Computed values

wolframite-type MgWO4 in P2/c, #13 / r2SCAN+rVV10 / density ρ: 6.96 g/cm3 / signed distance to the hull of all other phases (positive above): -110 meV/atom / cohesive energy per atom: 6.30 eV atom⁻¹; vs experiment: density = 6.89 g/cm³
ZrNiAu in Pnma, #62 / r2SCAN / density ρ: 11.61 g/cm3 / signed distance to the hull of all other phases (positive above): 63 meV/atom / cohesive energy per atom: 5.06 eV atom⁻¹ / density of states at the Fermi level: 0.57 per eV per atom
Ba12La8ZrTi7Nb8O60 in P3m1, #156 / r2SCAN / density ρ: 6.25 g/cm3 / signed distance to the hull of all other phases (positive above): 31 meV/atom / cohesive energy per atom: 6.68 eV atom⁻¹
ZrGeO4 in I41/amd, #141 / r2SCAN / density ρ: 5.35 g/cm3 / signed distance to the hull of all other phases (positive above): 20 meV/atom / cohesive energy per atom: 6.27 eV atom⁻¹
Hf3OsCu2 in P-3m1, #164 / r2SCAN / density ρ: 13.98 g/cm3 / signed distance to the hull of all other phases (positive above): 15 meV/atom / cohesive energy per atom: 6.19 eV atom⁻¹ / density of states at the Fermi level: 0.65 per eV per atom
TiS2 in R-3m, #166 / rev-vdW-DF2 / density ρ: 3.00 g/cm3 / signed distance to the hull of all other phases (positive above): 28 meV/atom / density of states at the Fermi level: 0.10 per eV per atom; vs experiment: TiS2 (P-3m1): density = 3.21 g/cm³ (polycrystal)
PbMg(BO3)2 in R-3, #148 / r2SCAN+rVV10 / density ρ: 5.77 g/cm3 / signed distance to the hull of all other phases (positive above): -19 meV/atom / cohesive energy per atom: 5.76 eV atom⁻¹
Li2C2 in Immm / r2SCAN / density ρ: 1.35 g/cm3 / signed distance to the hull of all other phases (positive above): 11 meV/atom / cohesive energy per atom: 4.67 eV atom⁻¹; vs experiment: density = 1.3 g/cm³ (orthorhombic)
Cs2ZnTe2 in Ibam, #72 / r2SCAN / density ρ: 4.49 g/cm3 / signed distance to the hull of all other phases (positive above): -52 meV/atom / cohesive energy per atom: 2.56 eV atom⁻¹
Ba15SnO4F24 in Cm, #8 / PBE0 / density ρ: 4.72 g/cm3 / signed distance to the hull of all other phases (positive above): 80 meV/atom
4H-Ge / r2SCAN / density ρ: 5.27 g/cm3 / signed distance to the hull of all other phases (positive above): 7 meV/atom / cohesive energy per atom: 3.87 eV atom⁻¹; vs experiment: Ge (Fd-3m): cohesive energy = 3.9 eV per atom (approximate value); Ge (cubic, Fd-3m): density = 5.323 g/cm³ (298 K)
Y2AlTe in Cmcm, #63 / r2SCAN / density ρ: 5.05 g/cm3 / signed distance to the hull of all other phases (positive above): -19 meV/atom / cohesive energy per atom: 4.59 eV atom⁻¹ / density of states at the Fermi level: 0.61 per eV per atom
Mn2FeGaN in C2/m, #12 / r2SCAN / density ρ: 6.93 g/cm3 / signed distance to the hull of all other phases (positive above): 52 meV/atom / cohesive energy per atom: 4.08 eV atom⁻¹ / density of states at the Fermi level: 0.34 per eV per atom
defect chalcopyrite CdIn2Te4 / r2SCAN+rVV10 / density ρ: 5.73 g/cm3 / signed distance to the hull of all other phases (positive above): -18 meV/atom / cohesive energy per atom: 2.85 eV atom⁻¹; vs experiment: density = 5.9 g/cm³ (defect chalcopyrite)
Ge2SiO6 in Ibam / r2SCAN / density ρ: 3.30 g/cm3 / signed distance to the hull of all other phases (positive above): 76 meV/atom / cohesive energy per atom: 5.42 eV atom⁻¹
Sr2AuP in P21/m / r2SCAN+rVV10 / density ρ: 6.09 g/cm3 / signed distance to the hull of all other phases (positive above): 35 meV/atom / cohesive energy per atom: 3.86 eV atom⁻¹